Calculated properties

1. LiAm3TaO6 (space group R-3c, no. 167): r2SCAN electron band mass 1.40 m_e
2. chalcophanite (ZnMn3O7·3H2O): r2SCAN+U+rVV10 hole effective mass m_h* in the (001) plane 10 m_e, c-axis hole mass m_h,c 7.8 m_e
3. Rb2C3O3N3H (space group Cmcm, no. 63): r2SCAN average Bader volume of Rb 25.4 Å³, average Bader volume of C 4.5 Å³, average Bader volume of O 16.7 Å³, average Bader volume of N 15.8 Å³, average Bader volume of H 2.3 Å³
4. Ag2MoI4O14 (space group C2/c): r2SCAN d_NN(Mo–O) 1.72 Å, d_NN(I–O) 1.80 Å, d_NN(Ag–O) 2.40 Å
5. calcium tellurate (space group I41/a, no. 88): r2SCAN electron eff. mass (ab plane) 0.48 m_e, conduction-band effective mass along c 0.51 m_e
6. LaRhPt (space group Imma): r2SCAN plasma frequency ω_p 3.78 eV, rms electron group velocity at E_F 3.98 ×10⁵ m/s, ρ·λ 14.3 ×10⁻¹⁶ Ω m², minimum unscreened plasma frequency 3.69 eV, largest principal plasma frequency 3.86 eV, resistivity scaling figure of merit ρλ for the best axis 13.8 ×10⁻¹⁶ Ω m²
7. Li4FeIrO6 (space group C2, no. 5): HSE06 computed VBM–CBM gap 1.49 eV
8. InCr(BO3)2 (space group R-3, no. 148): HSE06 computed VBM–CBM gap 5.02 eV
9. Pb2CdUS6 (space group R3, no. 146): r2SCAN+rVV10 d_NN(U–S) 2.53 Å, d_NN(Cd–S) 2.62 Å, d_NN(Pb–S) 2.92 Å
10. Rh2FeGa (space group P4/mmm, no. 123): r2SCAN formation energy -0.53 eV atom⁻¹
11. Pb2FePuO8 (space group Cmmm, no. 65): r2SCAN abs(m_spin) on Fe (SOC) 3.90 μB, abs(m_spin) on Pu (SOC) 2.51 μB
12. C8H9BrO2 (space group Pnma): HSE06 computed VBM–CBM gap 4.54 eV
13. AcCuPuO6 (space group C2): r2SCAN formation energy -2.40 eV atom⁻¹
14. AgHf4S8 (space group F-43m, no. 216): r2SCAN incompressibility 65 GPa
15. C18H10FeN6Ni (space group Pnnm, no. 58): r2SCAN r²SCAN bandgap excluding SOC 1.95 eV
16. Ta5WMo4 (space group P4/mmm): r2SCAN cell volume per atom 16.7 A^3/atom
17. SrRh2GeAs (space group I4mm): r2SCAN modulus of the arsenic nuclear quadrupole coupling e²Qq/h 40.6 MHz, max. NQR freq. (As) 20.3 MHz
18. CaRh3Si2 (space group Imma, no. 74): r2SCAN CIELAB lightness 76, CIE 1976 a* coordinate -3, CIELAB b* (+ yellow, − blue) 5, CIELAB chroma 6
19. LiTiCoSn (space group F-43m, no. 216): r2SCAN energy separation between the two highest valence bands 0.00 eV
20. Sc6GeAs2Se3 (space group C2/m, no. 12): r2SCAN incompressibility 86 GPa
21. Ruddlesden-Popper K3Ni2F7: r2SCAN+U incompressibility 64 GPa
22. Ba8ZnSn2 (space group C2/m, no. 12): r2SCAN average Bader volume of Ba 40.2 Å³, average Bader volume of Zn 58.4 Å³, average Bader volume of Sn 63.0 Å³
23. Y2Rh2Sb (space group Immm, no. 71): r2SCAN optical reflectivity R at 450 nm 47 %, optical reflectivity R at 550 nm 48 %, optical reflectivity R at 633 nm 43 %, optical reflectivity R at 650 nm 42 %
24. CaPdO3 (space group Pnma, no. 62): r2SCAN energy separation between the two highest valence bands 0.00 eV
25. HfZr5N6 (space group C2/m, no. 12): r2SCAN volume-specific absorption cross-section σ_abs/V of a small sphere in H₂O (400–700 nm) 70 μm²/μm³, volume-specific absorption cross-section σ_abs/V of a small sphere in H₂O (700–1350 nm) 0.57 μm²/μm³
26. BeSeO3 (space group Pbca, no. 61): r2SCAN d_NN(Be–O) 1.59 Å, d_NN(Se–O) 1.68 Å
27. CdTeAt (space group C2/m, no. 12): r2SCAN+rVV10 shifted to the HSE06 gap n at 589 nm along the indicatrix axis 31° from the crystallographic c axis 2.78, b-axis refractive index at 589 nm 2.79, refractive index for 589 nm light polarised at an angle of 39° to the a-axis 3.68
28. Sc6PtCu5 (space group Cmmm, no. 65): r2SCAN mean atoms-in-molecules (AIM) charge on Sc 1.53 e, mean atoms-in-molecules (AIM) charge on Pt -2.25 e, mean atoms-in-molecules (AIM) charge on Cu -1.38 e
29. Ru2PdGa4 (space group I4/mmm): r2SCAN plasma frequency ω_p 4.91 eV, rms electron group velocity at E_F 6.03 ×10⁵ m/s, ρ·λ 13.5 ×10⁻¹⁶ Ω m², minimum unscreened plasma frequency 4.55 eV, largest principal plasma frequency 5.07 eV, resistivity scaling figure of merit ρλ for the best axis 13.1 ×10⁻¹⁶ Ω m²
30. SrNd2Al2O7 (space group I4/mmm): r2SCAN electron band mass 0.61 m_e
31. BaGdNiFeO5 (space group P4mm): HSE06 computed E_g (direct) 2.72 eV
32. CsLiInBr3 (space group P21/m, no. 11): r2SCAN+rVV10 occupied Br 4p band center relative to the valence band maximum -2.28 eV